First-principles data

AgAlTe2 (R-3m), neutral Li_i defect, relative to the pure elements, supercell of 28 atoms by PET-OMat-S (machine-learned potential) -> E_f -0.82 eV
SnPtS2Se2 (P3m1), neutral Se_Pt defect, relative to the pure elements, supercell of 24 atoms by vdW-DF-cx (remark: doubtful: it includes the strain energy of another functional's geometry) -> E_f 1.57 eV
MgZnO2 (R-3m), neutral Vac_Zn defect, relative to the pure elements, supercell of 32 atoms by vdW-DF-C09 (remark: doubtful: it includes the strain energy of another functional's geometry) -> E_f 5.61 eV
BaTiO3 (Amm2), neutral Vac_O defect (next to 1 Ti), 30-atom supercell at -1.6% equibiaxial strain parallel to (001), pure elements as reservoirs by MACE-MPA-0 (machine-learned potential) -> E_f 5.01 eV
Li7Pb2 (Cmmm), neutral Vac_Li defect (site 1 of 6), supercell size: 36 atoms, chemical potential limit: Pb-rich by r2SCAN+rVV10 (remark: doubtful: it includes the strain energy of another functional's geometry) -> E_f 0.28 eV
WMoS2Se2 (P3m1), neutral Vac_Mo defect (next to 3 S and 3 Se), relative to the pure elements, supercell of 36 atoms by PET-OMat-S+D3(BJ) (machine-learned potential) -> E_f 5.36 eV
Cu2ZnSnS2Se2 (Fmm2), neutral Vac_S defect, relative to the pure elements, supercell of 32 atoms by PBEsol -> E_f 2.00 eV
L1₁-ordered PtCu, neutral Vac_Cu defect, supercell size: 32 atoms, chemical potential limit: Cu-rich by PBEsol (remark: doubtful: it includes the strain energy of another functional's geometry) -> E_f 1.70 eV
InAlCTe (R3m), neutral Vac_Te defect, relative to the pure elements, supercell of 28 atoms by vdW-DF2 (remark: doubtful: it includes the strain energy of another functional's geometry) -> E_f -2.75 eV
Sn2GeSTe2 (P3m1), neutral Sn vacancy (3-fold site), 24-atom cell, from the pure elements by PET-OMat-S (machine-learned potential) -> E_f 0.55 eV
WMoN2 (Pmc21), neutral Vac_N defect (next to 4 Mo and 2 W), relative to the pure elements, supercell of 32 atoms by r2SCAN -> E_f 2.20 eV
Zr3GeO8 (I-42m), neutral O vacancy (3-fold site), 24-atom cell, from the pure elements by MACE-MPA-0+D3(BJ) (machine-learned potential) -> E_f 5.02 eV